Simulation summary

Q: What does DFT-HSE06 give for neutral Va_Se in LaPSe (Pnma) (24-atom cell)?
A: The calculated energy gap between occupied and unoccupied states is 0.000 eV.

Q: What does DFT-HSE06 give for neutral Kr_i in KInH (R-3m) (24-atom cell)?
A: The calculated energy gap between occupied and unoccupied states is 0.000 eV.